formula & space group & case & functional & volume per atom [Å^3/atom] \\
\hline
AsO$_3$Y & No. 160 & - & DFT-r2SCAN & 17.4 \\
manganese rhodium germanide (Mn$_2$RhGe) & No. 123 & - & DFT-PBEsol & 12.7 \\
In3AlSb2As2 & R3m & +2.4% biaxial strain in the (0001) plane & DFT-PBEsol & 30.9 \\
Ca$_3$Ge$_2$O$_8$Sr & No. 6 & - & MS0 & 12.4 \\
TaPt6Sn & P4/mmm & - & r2SCAN+rVV10 & 15.9 \\
Ta2NbB6 & P6/mmm & - & DFT-r2SCAN & 9.2 \\
PtPd & Pmmn & - & HISS & 14.9 \\
BaAu3Ag2 & P6/mmm & - & DFT-HSE06 & 22.5 \\
Ti-Pd compound Ti$_4$Pd & No. 139 & - & DFT-r2SCAN & 16.5 \\
MgInAlO4 & R3m & -1% uniaxial strain along [0001] & DFT-r2SCAN & 11.1 \\
lutetium cobalt silicide (LuCoSi) & No. 129 & - & optB88-vdW+U & 16.3 \\
copper indium gallium telluride (Cu$_2$InGaTe$_4$) & No. 121 & - & WC & 28.4 \\
titanium tin oxide (Ti$_3$SnO$_8$) & No. 71 & - & DFT-r2SCAN & 10.8 \\
strontium calcium bismuth oxide (SrCaBi$_2$O$_6$) & No. 146 & - & DFT-PBEsol & 15.1 \\
Hf-Au compound HfAu$_2$ & No. 139 & - & r2SCAN+rVV10 & 18.1 \\
ordered Si$_{0.5}$Ge$_{0.5}$O$_2$ & No. 1 & (100) in-plane biaxial strain of +0.5% & rigid-ion Morse (force field) & 13.5 \\